Formula; Space group; System; Theory; Remark; Result
orthorhombic Si2CSn; Pmm2; -; rev-vdW-DF2; doubtful: the average over energy may be far from the value at the Fermi level itself, and can even change the other way; average DOS within approximately ±0.2 eV of the Fermi level 0.424 states/eV per atom
cubic ordered Zr0.5Ti0.5Ir3; Fm-3m; uniaxial strain ε = -0.8% along [001]; TM; -; "average DOS within approximately ±0.2 eV of the Fermi level 0.712 states/eV per atom; energy difference ΔE with respect to the unstrained lattice 0.981 meV per atom; uniaxial tensile stress (negative in compression) -2.376 GPa"
rhombohedral Sc2Pd4ZnIn; R-3m; -; vdW-DF-cx; -; average DOS within approximately ±0.2 eV of the Fermi level 0.543 states/eV per atom
tetragonal YV2Ru3; P4/mmm; at 6 GPa; r2SCAN; doubtful: the average over energy may be far from the value at the Fermi level itself, and can even change the other way; average DOS within approximately ±0.2 eV of the Fermi level 0.779 states/eV per atom
hexagonal LaLi3Al2; P6/mmm; -; r2SCAN+rVV10; -; average DOS within approximately ±0.2 eV of the Fermi level 0.643 states/eV per atom
tetragonal MoCo4Al5; P4/mmm; +1.2% biaxial strain parallel to (001); r2SCAN; -; "average DOS within approximately ±0.2 eV of the Fermi level 0.581 states/eV per atom; energy difference ΔE with respect to the unstrained lattice 3.382 meV per atom; direction-averaged in-plane stress σip (positive for tension) 3.825 GPa"
tetragonal TaZnAl2; I4/mmm; -; LDA; -; "average DOS within approximately ±0.2 eV of the Fermi level 0.411 states/eV per atom; mean Fermi velocity ⟨vF⟩ 4.693 10⁵ m/s"
tetragonal Li4RuO4; I4/m; -; BEEF-vdW; -; "average DOS within approximately ±0.2 eV of the Fermi level 0.358 states/eV per atom; spin polarization near EF 85.41 %; largest local spin magnetic moment μ_spin 1.964 μ_B"
tetragonal MnNiN2; I-42d; -; r2SCAN; -; average DOS within approximately ±0.2 eV of the Fermi level 0.726 states/eV per atom
ScCr4C4; I4/m; -; MS2; -; average DOS within approximately ±0.2 eV of the Fermi level 0.749 states/eV per atom
cubic Nb7Ru; Im-3m; -; r2SCAN+SOC; -; average DOS within approximately ±0.2 eV of the Fermi level 1.087 states/eV per atom
orthorhombic Ru3Ga2B2; Cmmm; uniaxial strain ε = +1.2% along [001]; r2SCAN+SOC; -; average DOS within approximately ±0.2 eV of the Fermi level 0.458 states/eV per atom
ErCoIr4; Cmmm; at 10 GPa; PBEsol; -; "average DOS within approximately ±0.2 eV of the Fermi level 1.614 states/eV per atom; spin polarization near EF -20.34 %; largest local spin magnetic moment μ_spin 2.625 μ_B"
trigonal RuCo2NiAl2; P3m1; -; PBEsol; -; "average DOS within approximately ±0.2 eV of the Fermi level 0.860 states/eV per atom; spin polarization near EF 6.11 %; largest local spin magnetic moment μ_spin 0.696 μ_B; spin-orbit-induced magnetic anisotropy energy (positive for an easy axis) 0.068 meV per atom; uniaxial magnetocrystalline anisotropy constant Ku (positive for easy axis) 0.932 MJ/m³; μ_orb of the most magnetic element 0.017 μ_B"
trigonal Cu2Au2Sn; P3m1; -; MS0; doubtful; average DOS within approximately ±0.2 eV of the Fermi level 0.353 states/eV per atom
orthorhombic Co5Ni3Pt2; Amm2; -; r2SCAN; -; "average DOS within approximately ±0.2 eV of the Fermi level 0.899 states/eV per atom; spin polarization near EF -67.34 %; largest local spin magnetic moment μ_spin 2.001 μ_B"
tetragonal Sr2HfNbSe6; P4/mmm; -; HSE12s; doubtful: the k-mesh, or the interpolation on it, may be too coarse; average DOS within approximately ±0.2 eV of the Fermi level 0.145 states/eV per atom
orthorhombic PdAg2Se; Cmcm; -; r2SCAN; -; average DOS within approximately ±0.2 eV of the Fermi level 0.122 states/eV per atom
1T''-NbTe2; -; uniaxial strain ε = +2.25% along [010]; TASK; -; average DOS within approximately ±0.2 eV of the Fermi level 0.381 states/eV per atom
cubic HfGaIr2; Fm-3m; -; PBEsol+SOC; -; average DOS within approximately ±0.2 eV of the Fermi level 0.904 states/eV per atom
trigonal Ni2In3; P-3m1; uniaxial strain ε = +2.4% along [0001]; PBEsol; -; "average DOS within approximately ±0.2 eV of the Fermi level 0.325 states/eV per atom; uniaxial tensile stress (negative in compression) 4.052 GPa"
tetragonal YScZn6; P4/mmm; -; HSE06; -; average DOS within approximately ±0.2 eV of the Fermi level 0.594 states/eV per atom
tetragonal Sr2CuO2Cl2; I4/mmm; -; LAK; -; average DOS within approximately ±0.2 eV of the Fermi level 0.120 states/eV per atom
Ta2Nb3Pt; Cmmm; -; HSE06; -; "average DOS within approximately ±0.2 eV of the Fermi level 0.656 states/eV per atom; arithmetic mean of the Voigt and Reuss shear moduli 65.29 GPa; polycrystalline Young's modulus (Hill) 177.7 GPa; isotropic Poisson ratio (VRH) 0.361; vL (polycrystal) 4.739 km/s; transverse elastic wave velocity in the polycrystal 2.210 km/s"
orthorhombic Y2Cu2Ge; Cmmm; -; WC; -; average DOS within approximately ±0.2 eV of the Fermi level 0.677 states/eV per atom
Ga2PAs; P4/mmm; on the lattice of In2PAs; r2SCAN; doubtful; average DOS within approximately ±0.2 eV of the Fermi level 0.603 states/eV per atom
trigonal MoRuIrO6; P3m1; -1.2% biaxial strain parallel to (0001); PBEsol; -; "average DOS within approximately ±0.2 eV of the Fermi level 0.352 states/eV per atom; spin polarization near EF -11.93 %; largest local spin magnetic moment μ_spin 1.081 μ_B; energy difference ΔE with respect to the unstrained lattice 4.893 meV per atom; direction-averaged in-plane stress σip (positive for tension) -5.978 GPa"
tetragonal Ti4NbGa3; I4/mmm; -; N12-SX; -; average DOS within approximately ±0.2 eV of the Fermi level 0.304 states/eV per atom
cubic Mn2CoSi; F-43m; constrained to the Mn2CoZn lattice; PBEsol+SOC; doubtful; "average DOS within approximately ±0.2 eV of the Fermi level 0.866 states/eV per atom; largest local spin magnetic moment μ_spin 3.053 μ_B; largest single-atom μ_orb (magnitude) 0.046 μ_B"
CoNiAgCu; Pmm2; -0.5% uniaxial strain along [001]; r2SCAN; -; "average DOS within approximately ±0.2 eV of the Fermi level 0.660 states/eV per atom; mean Fermi velocity ⟨vF⟩ 3.893 10⁵ m/s; spin polarization near EF -58.42 %; largest local spin magnetic moment μ_spin 2.089 μ_B; μ_orb of the most magnetic element 0.095 μ_B; energy difference ΔE with respect to the unstrained lattice 0.133 meV per atom"
TaRuCo2; P4/mmm; -; LDA; -; "average DOS within approximately ±0.2 eV of the Fermi level 0.987 states/eV per atom; mean Fermi velocity ⟨vF⟩ 3.350 10⁵ m/s"
tetragonal U2Cu2In; P4/mbm; -; HSE06; not the ground state; "average DOS within approximately ±0.2 eV of the Fermi level 0.390 states/eV per atom; spin polarization near EF 44.33 %; largest local spin magnetic moment μ_spin 2.543 μ_B"